formula, system, functional, remark, result
neutral F atom interacting with a neutral Re atom in vacuum, "lowest electronic state found, relative to the separate atoms", scalar-relativistic CCSD(T), "not checked against measurements; lacks spin-orbit coupling, which matters here", V(r = 1.4 Å) 3.228 eV; V(r = 1.5 Å) -0.492 eV; V(r = 1.6 Å) -2.599 eV
an isolated pair of neutral Te and Re atoms, "lowest electronic state found, relative to the separate atoms", scalar-relativistic Hartree-Fock, "not checked against measurements; lacks spin-orbit coupling, which matters here", V(r = 1.1 Å) 206.6 eV; V(r = 1.2 Å) 137.6 eV; V(r = 1.3 Å) 93.08 eV; V(r = 1.4 Å) 63.14 eV; V(r = 1.5 Å) 42.59 eV; V(r = 1.6 Å) 28.17 eV
an isolated pair of neutral Sc and I atoms, "lowest electronic state found, relative to the separate atoms", scalar-relativistic CCSD(T), not checked against measurements, V(r = 2.2 Å) -1.781 eV
neutral Ar atom interacting with a neutral Sn atom in vacuum, "lowest electronic state found, relative to the separate atoms", scalar-relativistic Hartree-Fock, not checked against measurements, V(r = 1.2 Å) 74.54 eV; V(r = 1.3 Å) 52.12 eV; V(r = 1.4 Å) 36.32 eV; V(r = 1.5 Å) 25.24 eV; V(r = 1.6 Å) 17.55 eV; V(r = 1.8 Å) 8.583 eV
neutral Ga atom interacting with a neutral Zr atom in vacuum, "lowest electronic state found, relative to the separate atoms", scalar-relativistic PBE0, not checked against measurements, V(r = 0.7 Å) 589.9 eV; V(r = 0.8 Å) 348.1 eV; V(r = 0.9 Å) 217.0 eV; V(r = 1 Å) 139.9 eV; V(r = 1.1 Å) 91.43 eV; V(r = 1.2 Å) 59.93 eV
neutral Ni atom interacting with a neutral Pt atom in vacuum, "lowest electronic state found, relative to the separate atoms", scalar-relativistic PBE0, not checked against measurements, V(r = 0.35 Å) 7702.5 eV; V(r = 0.4 Å) 5215.3 eV; V(r = 0.45 Å) 3659.3 eV; V(r = 0.5 Å) 2633.1 eV; V(r = 0.6 Å) 1397.2 eV; V(r = 0.7 Å) 757.4 eV
an isolated pair of neutral Ag and Au atoms, "lowest electronic state found, relative to the separate atoms", scalar-relativistic CCSD(T), not checked against measurements, V(r = 1.5 Å) 33.83 eV; V(r = 1.6 Å) 21.15 eV; V(r = 1.8 Å) 7.105 eV; V(r = 2 Å) 1.101 eV; V(r = 2.2 Å) -1.269 eV; V(r = 2.4 Å) -2.025 eV
an isolated pair of neutral S and Ca atoms, "lowest electronic state found, relative to the separate atoms", scalar-relativistic ωB97M-V, not checked against measurements, V(r = 0.15 Å) 11148.5 eV; V(r = 0.2 Å) 6396.9 eV; V(r = 0.25 Å) 4074.1 eV; V(r = 0.3 Å) 2805.1 eV; V(r = 0.35 Å) 1931.4 eV; V(r = 0.4 Å) 1365.5 eV
neutral V atom interacting with a neutral Rb atom in vacuum, "lowest electronic state found, relative to the separate atoms", scalar-relativistic MP2, not checked against measurements, V(r = 0.8 Å) 313.5 eV; V(r = 0.9 Å) 195.6 eV; V(r = 1 Å) 125.8 eV; V(r = 1.1 Å) 82.54 eV; V(r = 1.2 Å) 54.09 eV; V(r = 1.3 Å) 35.77 eV
neutral Br atom interacting with a neutral Y atom in vacuum, "lowest electronic state found, relative to the separate atoms", scalar-relativistic ωB97M-V, not checked against measurements, V(r = 2.2 Å) -3.603 eV
neutral Mn atom interacting with a neutral Sb atom in vacuum, "lowest electronic state found, relative to the separate atoms", scalar-relativistic LDA, not checked against measurements, V(r = 2.2 Å) -2.166 eV; V(r = 2.4 Å) -2.379 eV
neutral Cr atom interacting with a neutral In atom in vacuum, "lowest electronic state found, relative to the separate atoms", scalar-relativistic Hartree-Fock, not checked against measurements, V(r = 0.25 Å) 11904.4 eV; V(r = 0.3 Å) 7647.1 eV; V(r = 0.35 Å) 5148.3 eV; V(r = 0.4 Å) 3598.4 eV; V(r = 0.45 Å) 2600.4 eV; V(r = 0.5 Å) 1928.9 eV
neutral Sn atom interacting with a neutral La atom in vacuum, "lowest electronic state found, relative to the separate atoms", scalar-relativistic Hartree-Fock, not checked against measurements, V(r = 0.8 Å) 776.9 eV; V(r = 0.9 Å) 493.9 eV; V(r = 1 Å) 318.8 eV; V(r = 1.1 Å) 212.0 eV; V(r = 1.2 Å) 144.8 eV; V(r = 1.3 Å) 101.2 eV
neutral Na atom interacting with a neutral Cl atom in vacuum, "lowest electronic state found, relative to the separate atoms", scalar-relativistic LDA, not checked against measurements, V(r = 0.125 Å) 9562.9 eV; V(r = 0.15 Å) 7034.3 eV; V(r = 0.2 Å) 4119.8 eV; V(r = 0.25 Å) 2586.3 eV; V(r = 0.3 Å) 1724.7 eV; V(r = 0.35 Å) 1215.0 eV
neutral Mo atom interacting with a neutral Ir atom in vacuum, "lowest electronic state found, relative to the separate atoms", scalar-relativistic LDA, "not checked against measurements; lacks spin-orbit coupling, which matters here", V(r = 1.1 Å) 137.4 eV; V(r = 1.2 Å) 80.93 eV; V(r = 1.3 Å) 45.91 eV; V(r = 1.4 Å) 24.29 eV; V(r = 1.5 Å) 11.04 eV; V(r = 1.6 Å) 3.041 eV
neutral Si atom interacting with a neutral La atom in vacuum, "lowest electronic state found, relative to the separate atoms", scalar-relativistic r²SCAN, not checked against measurements; r2SCAN's free La atom has a configuration that isn't the lowest in CCSD(T), V(r = 1.6 Å) 11.51 eV; V(r = 1.8 Å) 3.001 eV; V(r = 2 Å) -0.950 eV; V(r = 2.2 Å) -2.603 eV
neutral Y atom interacting with a neutral Ir atom in vacuum, "lowest electronic state found, relative to the separate atoms", scalar-relativistic r²SCAN, not checked against measurements, V(r = 0.8 Å) 632.4 eV; V(r = 0.9 Å) 378.9 eV; V(r = 1 Å) 228.3 eV
neutral Se atom interacting with a neutral Hg atom in vacuum, "lowest electronic state found, relative to the separate atoms", scalar-relativistic ωB97M-V, not checked against measurements, V(r = 1.4 Å) 36.40 eV; V(r = 1.5 Å) 23.07 eV; V(r = 1.6 Å) 14.39 eV; V(r = 1.8 Å) 5.056 eV; V(r = 2 Å) 1.285 eV; V(r = 2.2 Å) -0.011 eV
neutral Ge atom interacting with a neutral In atom in vacuum, "lowest electronic state found, relative to the separate atoms", scalar-relativistic CCSD(T), not checked against measurements, V(r = 2.4 Å) -1.862 eV
neutral Zn atom interacting with a neutral Rh atom in vacuum, "lowest electronic state found, relative to the separate atoms", scalar-relativistic ωB97M-V, not checked against measurements, V(r = 0.3 Å) 8509.2 eV; V(r = 0.35 Å) 5712.7 eV; V(r = 0.4 Å) 3957.2 eV; V(r = 0.45 Å) 2846.3 eV; V(r = 0.5 Å) 2075.6 eV; V(r = 0.6 Å) 1080.8 eV
an isolated pair of neutral Cd and Re atoms, "lowest electronic state found, relative to the separate atoms", scalar-relativistic r²SCAN, not checked against measurements, V(r = 0.4 Å) 8015.2 eV; V(r = 0.45 Å) 5535.5 eV; V(r = 0.5 Å) 3930.9 eV; V(r = 0.6 Å) 2137.9 eV; V(r = 0.7 Å) 1225.3 eV; V(r = 0.8 Å) 716.6 eV
neutral Y atom interacting with a neutral Nb atom in vacuum, "lowest electronic state found, relative to the separate atoms", scalar-relativistic LDA, not checked against measurements, V(r = 0.3 Å) 9796.0 eV; V(r = 0.4 Å) 4649.9 eV; V(r = 0.45 Å) 3329.6 eV; V(r = 0.5 Å) 2374.2 eV; V(r = 0.6 Å) 1304.3 eV; V(r = 0.7 Å) 780.8 eV
an isolated pair of neutral Zn and Xe atoms, "lowest electronic state found, relative to the separate atoms", scalar-relativistic PBE0, not checked against measurements, V(r = 0.7 Å) 767.7 eV; V(r = 0.8 Å) 466.2 eV; V(r = 0.9 Å) 284.8 eV; V(r = 1 Å) 177.6 eV; V(r = 1.1 Å) 114.1 eV; V(r = 1.2 Å) 75.59 eV
neutral I atom interacting with a neutral Re atom in vacuum, "lowest electronic state found, relative to the separate atoms", scalar-relativistic MP2, "not checked against measurements; lacks spin-orbit coupling, which matters here; less sure, as one determinant describes the pair poorly", V(r = 2.4 Å) -1.774 eV
neutral Ni atom interacting with a neutral Ga atom in vacuum, "lowest electronic state found, relative to the separate atoms", scalar-relativistic ωB97M-V, not checked against measurements, V(r = 0.25 Å) 9032.8 eV; V(r = 0.3 Å) 5880.8 eV; V(r = 0.35 Å) 4010.1 eV; V(r = 0.4 Å) 2692.9 eV; V(r = 0.45 Å) 1859.5 eV; V(r = 0.5 Å) 1325.4 eV
an isolated pair of neutral O and Cu atoms, "lowest electronic state found, relative to the separate atoms", scalar-relativistic ωB97M-V, not checked against measurements, V(r = 0.4 Å) 902.9 eV; V(r = 0.45 Å) 626.0 eV; V(r = 0.5 Å) 442.0 eV; V(r = 0.6 Å) 233.8 eV; V(r = 0.7 Å) 131.9 eV; V(r = 0.8 Å) 77.11 eV
neutral As atom interacting with a neutral Os atom in vacuum, "lowest electronic state found, relative to the separate atoms", scalar-relativistic CCSD(T), "not checked against measurements; lacks spin-orbit coupling, which matters here", V(r = 1 Å) 194.5 eV; V(r = 1.1 Å) 122.4 eV; V(r = 1.2 Å) 76.55 eV; V(r = 1.3 Å) 47.65 eV; V(r = 1.4 Å) 28.93 eV; V(r = 1.5 Å) 16.30 eV
neutral Sr atom interacting with a neutral Pb atom in vacuum, "lowest electronic state found, relative to the separate atoms", scalar-relativistic ωB97M-V, not checked against measurements, V(r = 0.8 Å) 721.2 eV; V(r = 0.9 Å) 447.2 eV; V(r = 1 Å) 285.4 eV
neutral He atom interacting with a neutral Y atom in vacuum, "lowest electronic state found, relative to the separate atoms", scalar-relativistic CCSD(T), not checked against measurements, V(r = 1.3 Å) 7.394 eV; V(r = 1.4 Å) 4.979 eV; V(r = 1.5 Å) 3.354 eV; V(r = 1.6 Å) 2.277 eV; V(r = 1.8 Å) 1.130 eV; V(r = 2 Å) 0.655 eV
an isolated pair of neutral Be and Zn atoms, "lowest electronic state found, relative to the separate atoms", scalar-relativistic MP2, not checked against measurements, V(r = 0.8 Å) 55.93 eV; V(r = 0.9 Å) 36.33 eV; V(r = 1 Å) 24.79 eV; V(r = 1.1 Å) 17.40 eV; V(r = 1.2 Å) 12.36 eV; V(r = 1.3 Å) 8.852 eV
neutral Be atom interacting with a neutral Ca atom in vacuum, "lowest electronic state found, relative to the separate atoms", scalar-relativistic r²SCAN, not checked against measurements, V(r = 0.7 Å) 100.4 eV; V(r = 0.8 Å) 65.32 eV; V(r = 0.9 Å) 42.15 eV; V(r = 1 Å) 27.41 eV; V(r = 1.1 Å) 18.25 eV; V(r = 1.2 Å) 12.59 eV
an isolated pair of neutral Li and Ga atoms, "lowest electronic state found, relative to the separate atoms", scalar-relativistic ωB97M-V, not checked against measurements, V(r = 0.07 Å) 11314.6 eV; V(r = 0.1 Å) 6625.8 eV; V(r = 0.125 Å) 4621.6 eV; V(r = 0.15 Å) 3366.6 eV; V(r = 0.2 Å) 1924.6 eV; V(r = 0.25 Å) 1181.3 eV